Simulation summary

[harmonic transition-state theory on rev-vdW-DF2] reaction Al(Me-amd)* → Al* + Me-amd* on Ru(10-11), Me-amd: N,N'-dimethylacetamidinate (remark: this method missed its lab check on barriers): log10 kf(200 °C) in s⁻¹ = 5.5, log10 kf(300 °C) in s⁻¹ = 7.0, log10 kf(400 °C) in s⁻¹ = 8.1, lg(k_rev/s⁻¹) at 300 °C, site-normalised, unit coverages = 5.2
[harmonic transition-state theory on rev-vdW-DF2] the reaction MoN(CO)2* → Mo(CO)2* + N* on Mo(110) (remark: this method missed its lab check on barriers): log10 kf(200 °C) in s⁻¹ = 4.8, log10 kf(300 °C) in s⁻¹ = 6.2, log10 kf(400 °C) in s⁻¹ = 7.1, lg(k_rev/s⁻¹) at 300 °C, site-normalised, unit coverages = 8.4